- monoclinic Na2SnCl4F2 (#12): DFT (LDA) (remark: doubtful: it includes the strain energy of another functional's geometry) E_mix (ref. Na2SnF6 and Na2SnCl6, both P-31m) 10.27 meV/atom
- hexagonal Ca2NI (#194), (10-10)-plane biaxial strain: +1%: DFT (r2SCAN) atomic volume 23.1 A^3/atom
- tetragonal YInGa2N4 (#82), (001)-plane biaxial strain: -3.6%: hybrid DFT (HSE06) calculated smallest direct gap 2.755 eV
- monoclinic Si3C2 (#8), (001)-plane biaxial strain: -0.8%: MEAM (force field) (remark: doubtful: it relaxed to a cell whose proportions differ from the given one's by over 8%) ΔE vs. the undeformed cell -19.16 meV/atom, average of the two in-plane principal stresses (tension taken as positive) 6.294 GPa
- tetragonal CsGaF4 (#123): hybrid DFT (HSE06) calculated band gap 7.83 eV
- chalcopyrite magnesium germanium phosphide: WC (remark: doubtful: it includes the strain energy of another functional's geometry) E_f -0.31 eV per atom
- orthorhombic SrRhNi (#74): SevenNet-0 (machine-learned potential) Hill shear modulus 27.11 GPa, Young's modulus E in the Hill approximation 73.62 GPa, VRH Poisson's ratio 0.358, longitudinal sound speed in the polycrystalline material 4.044 km s⁻¹, transverse wave speed cT in a polycrystalline solid 1.903 km s⁻¹, elastic Debye temperature θD 241.4 K
- tetragonal In3BN2P2 (#115), (001)-plane biaxial strain: +1.5%: DFT (LDA) density of states within about 0.2 eV of the Fermi energy 0.103 states/eV per atom
- orthorhombic Ga2Al3As3Sb2 (#44), (001)-plane biaxial strain: +1.5%: hybrid DFT (HSE06) lowest q = 0 optical phonon frequency ν_opt (minus sign if imaginary) 56.64 cm⁻¹
- tetragonal AgZnPO4 (silver zinc phosphate) (#82): revM06 calculated smallest direct gap 6.370 eV
- trigonal Ti2SnS5Se (#156): HSE12s+SOC calculated smallest direct gap 0.528 eV
- trigonal SnSi3 (#164): PBE0 (remark: doubtful) calculated band gap 1.08 eV